Q: What does PBEsol on r2SCAN+rVV10 geometries give for perovskite-type NaTaO3 ((001) film at +3% biaxial strain, space group Cc, pseudocubic axes a ≤ b) (remark: not checked against measurements)?
A: The average sodium Born charge along a is 1.12 e, the average Z*bb(Na) is 1.12 e, the site-averaged BEC of Na along c is 1.10 e, the average tantalum Born charge along a is 7.60 e, the average Z*bb(Ta) is 7.60 e and the site-averaged BEC of Ta along c is 8.07 e.